First-principles data

[DFT-PBEsol] monoclinic (P21/c) Hf0.5Zr0.5O2 with Al on 3.12% of the cation sites and F on 1.56% of the anion sites, stress-free, one quasi-random Zr16Hf15AlO63F cell: ⟨ε^S⟩, static relative permittivity = 19.1, ε_min^S (static, smallest principal value) = 15.8, intermediate principal static dielectric constant (strain-clamped) = 20.0, largest principal static dielectric constant at fixed strain = 21.6
[DFT-r2SCAN] amorphous In-Ga-Zn-O (In:Ga:Zn = 4:2:3), O atom (bonded to 1 In, 1 Ga and 1 Zn; 3.05 Å from the defect) at an O vacancy holding one H (charge -1; as H on metal; the missing O was bonded to 2 In and 2 Zn; nearest metals Zn at 1.8 Å, Zn at 1.9 Å, In at 2.1 Å, In at 2.5 Å and Zn at 3.6 Å) (remark: not checked against measurements; a learned potential made the glass; it may ionize in a larger cell; metals trap two of the electrons, and in HSE06 such forms are almost never as stable as charge +1; without the cell's charged background, about 0.2 eV higher per unit of positive charge; with the core hole its sign may differ): initial-state O 1s core-level shift (CLS) from the mean O binding energy in the defect-free film = -0.24 eV, defect-induced initial-state shift in the O 1s binding energy of the same atom = 0.05 eV